Computed values

P21/c monoclinic phase of Hf0.25Zr0.75O2 with Sr dopants at 3.12% of cation sites and charge-neutralizing O vacancies at 1.56% of sites, stress-free, one quasi-random Zr24Hf7SrO63 cell by r2SCAN+rVV10 (remark: not checked against measurements) -> one third of the trace of the optical dielectric tensor 4.76
tetragonal polymorph of ZrO2 (P42/nmc) with 6.25% of its cation sites taken by Y and 6.25% by Nb, clamped to the polar phase's (001) plane at 0% biaxial strain, in its own lowest orientation, one quasi-random Zr28Y2Nb2O64 cell by r2SCAN+rVV10 (remark: not checked against measurements) -> one third of the trace of the optical dielectric tensor 5.08
polar orthorhombic ZrO2 (space group Pca2_1) with 6.25% of the cations replaced by Ga and 6.25% by Nb, stress-free, one quasi-random Zr28Ga2Nb2O64 cell by LDA (remark: not checked against measurements) -> one third of the trace of the optical dielectric tensor 5.57
monoclinic (P21/c) ZrO2 with Bi on 18.8% of the cation sites and compensating vacancies on 4.69% of the O sites, stress-free, one quasi-random Zr26Bi6O61 cell by LDA (remark: not checked against measurements) -> one third of the trace of the optical dielectric tensor 5.65
tetragonal (P42/nmc) HfO2 with B on 6.25% of the cation sites and compensating vacancies on 1.56% of the O sites, stress-free, one quasi-random Hf30B2O63 cell by PBEsol (remark: not checked against measurements; the tetragonal cell is distorted, and is tetragonal only on average) -> one third of the trace of the optical dielectric tensor 4.98
tetragonal (P42/nmc) Hf0.5Zr0.5O2 with Ti on 6.25% of the cation sites, clamped to the polar phase's (111) plane at -2% biaxial strain, in its own lowest orientation, one quasi-random Hf15Zr15Ti2O64 cell by r2SCAN+rVV10 (remark: not checked against measurements; the tetragonal cell is distorted, and is tetragonal only on average) -> one third of the trace of the optical dielectric tensor 4.89
t-phase ZrO2 (space group P42/nmc) with 12.5 cation% Ti, stress-free, one quasi-random Zr28Ti4O64 cell by HSE06 (remark: not checked against measurements; the tetragonal cell is distorted, and is tetragonal only on average) -> one third of the trace of the optical dielectric tensor 4.80
monoclinic (P21/c) HfO2 with Lu on 6.25% of the cation sites and Nb on 6.25% of the cation sites, stress-free, one quasi-random Hf28Lu2Nb2O64 cell by PBEsol (remark: not checked against measurements) -> one third of the trace of the optical dielectric tensor 5.06
La-doped tetragonal (P42/nmc) HfO2 with La on 12.5% of cation sites and compensating vacancies on 3.12% of O sites, clamped to the polar phase's (111) plane at +2% biaxial strain, in its own lowest orientation, one quasi-random Hf28La4O62 cell by r2SCAN+rVV10 (remark: not checked against measurements; the tetragonal cell is distorted, and is tetragonal only on average) -> one third of the trace of the optical dielectric tensor 4.65
monoclinic (P21/c) HfO2 with Y on 12.5% of the cation sites and compensating vacancies on 3.12% of the O sites, stress-free, one quasi-random Hf28Y4O62 cell by LDA (remark: not checked against measurements) -> one third of the trace of the optical dielectric tensor 4.83
polar orthorhombic (Pca21) Hf0.5Zr0.5O2 with In on 12.5% of the cation sites and Nb on 12.5% of the cation sites, stress-free, one quasi-random Hf12Zr12In4Nb4O64 cell by HSE06 (remark: not checked against measurements) -> one third of the trace of the optical dielectric tensor 4.66
P21/c monoclinic phase of ZrO2 with Sr dopants at 9.38% of cation sites and charge-neutralizing O vacancies at 4.69% of sites, stress-free, one quasi-random Zr29Sr3O61 cell by LDA (remark: not checked against measurements) -> one third of the trace of the optical dielectric tensor 5.06
tetragonal (P42/nmc) ZrO2 co-doped with Al on 6.25% and Sc on 6.25% of the cation sites, with compensating vacancies on 3.12% of the O sites, stress-free, one quasi-random Zr28Al2Sc2O62 cell by PBEsol (remark: not checked against measurements; the tetragonal cell is distorted, and is tetragonal only on average) -> one third of the trace of the optical dielectric tensor 5.35
P21/c monoclinic HfO2 with 12.5% Al and 6.25% Si cation-site substitution and 3.12% compensating O-site vacancies, stress-free, one quasi-random Hf26Al4Si2O62 cell by LDA (remark: not checked against measurements) -> one third of the trace of the optical dielectric tensor 4.64
monoclinic (P21/c) ZrO2 with In on 6.25% of the cation sites and Ta on 6.25% of the cation sites, stress-free, one quasi-random Zr28In2Ta2O64 cell by PBEsol (remark: not checked against measurements) -> one third of the trace of the optical dielectric tensor 5.33
tetragonal (P42/nmc) ZrO2 with Cd on 9.38% of the cation sites and compensating vacancies on 4.69% of the O sites, stress-free, one quasi-random Zr29Cd3O61 cell by r2SCAN (remark: not checked against measurements; the tetragonal cell is distorted, and is tetragonal only on average) -> one third of the trace of the optical dielectric tensor 4.99
P21/c monoclinic phase of Hf0.5Zr0.5O2 with Sm dopants at 6.25% of cation sites and charge-neutralizing O vacancies at 1.56% of sites, stress-free, one quasi-random Hf15Zr15Sm2O63 cell by LDA (remark: not checked against measurements) -> one third of the trace of the optical dielectric tensor 5.06
Sr-doped tetragonal (P42/nmc) ZrO2 with Sr on 3.12% of cation sites and compensating vacancies on 1.56% of O sites, stress-free, one quasi-random Zr31SrO63 cell by HSE06 (remark: not checked against measurements) -> one third of the trace of the optical dielectric tensor 4.67
polar orthorhombic (Pca21) HfO2 with Ta on 12.5% of the cation sites and N on 6.25% of the anion sites, stress-free, one quasi-random Hf28Ta4O60N4 cell by PBEsol (remark: not checked against measurements) -> one third of the trace of the optical dielectric tensor 5.53
Al-doped tetragonal (P42/nmc) HfO2 with Al on 6.25% of cation sites and compensating vacancies on 1.56% of O sites, clamped to the polar phase's (001) plane at -3% biaxial strain, in its own lowest orientation, one quasi-random Hf30Al2O63 cell by r2SCAN+rVV10 (remark: not checked against measurements; the tetragonal cell is distorted, and is tetragonal only on average) -> one third of the trace of the optical dielectric tensor 4.63
polar orthorhombic HfO2 (space group 29) with cation-site Fe at 18.8% and compensating O vacancies on 4.69% of the O sublattice, stress-free, one quasi-random Hf26Fe6O61 cell by r2SCAN (remark: not checked against measurements) -> one third of the trace of the optical dielectric tensor 4.99
polar orthorhombic (Pca21) ZrO2 with Nb on 3.12% of the cation sites and N on 1.56% of the anion sites, stress-free, one quasi-random Zr31NbO63N cell by PBEsol (remark: not checked against measurements) -> one third of the trace of the optical dielectric tensor 5.64
Gd-doped tetragonal (P42/nmc) Hf0.25Zr0.75O2 with Gd on 12.5% of cation sites and compensating vacancies on 3.12% of O sites, stress-free, one quasi-random Zr21Hf7Gd4O62 cell by PBEsol (remark: not checked against measurements; the tetragonal cell is distorted, and is tetragonal only on average) -> one third of the trace of the optical dielectric tensor 5.32
tetragonal polymorph of HfO2 (P42/nmc) with 3.12% of its cation sites taken by Gd and 3.12% by Ta, stress-free, one quasi-random Hf30GdTaO64 cell by LDA (remark: not checked against measurements; the cell is held, and may deform if free) -> one third of the trace of the optical dielectric tensor 5.23
Co-doped tetragonal (P42/nmc) ZrO2 with Co on 3.12% of cation sites and compensating vacancies on 1.56% of O sites, stress-free, one quasi-random Zr31CoO63 cell by r2SCAN (remark: not checked against measurements) -> one third of the trace of the optical dielectric tensor 5.06
tetragonal (P42/nmc) ZrO2 with Y on 6.25% of the cation sites, compensating vacancies on 1.56% of the O sites and uncompensated vacancies on 3.12% of the O sites, stress-free, one quasi-random Zr30Y2O61 cell by LDA (remark: not checked against measurements) -> one third of the trace of the optical dielectric tensor 6.13
polar orthorhombic (Pca21) HfO2 with W on 12.5% of the cation sites and compensating vacancies on 6.25% of the cation sites, stress-free, one quasi-random Hf26W4O64 cell by PBEsol (remark: not checked against measurements) -> one third of the trace of the optical dielectric tensor 5.25
Mg-doped tetragonal (P42/nmc) ZrO2 with Mg on 3.12% of cation sites and compensating vacancies on 1.56% of O sites, clamped to the polar phase's (111) plane at -2% biaxial strain, in its own lowest orientation, one quasi-random Zr31MgO63 cell by LDA (remark: not checked against measurements) -> one third of the trace of the optical dielectric tensor 5.51
Gd-doped tetragonal (P42/nmc) ZrO2 with Gd on 12.5% of cation sites and compensating vacancies on 3.12% of O sites, stress-free, one quasi-random Zr28Gd4O62 cell by LDA (remark: not checked against measurements; the cell is held, and may deform if free) -> one third of the trace of the optical dielectric tensor 5.43
Lu/Ta co-substituted ZrO2 (monoclinic, P21/c) with cation fractions of 12.5% and 12.5%, respectively, stress-free, one quasi-random Zr24Lu4Ta4O64 cell by LDA (remark: not checked against measurements) -> one third of the trace of the optical dielectric tensor 5.32
t-phase HfO2 (space group P42/nmc) with 6.25 cation% Sn, clamped to the polar phase's (111) plane at +2% biaxial strain, in its own lowest orientation, one quasi-random Hf30Sn2O64 cell by r2SCAN (remark: not checked against measurements; the tetragonal cell is distorted, and is tetragonal only on average) -> one third of the trace of the optical dielectric tensor 4.65
tetragonal (P42/nmc) ZrO2 with Al on 6.25% of the cation sites, Gd on 6.25% of the cation sites and compensating vacancies on 3.12% of the O sites, stress-free, one quasi-random Zr28Al2Gd2O62 cell by PBEsol (remark: not checked against measurements) -> one third of the trace of the optical dielectric tensor 5.37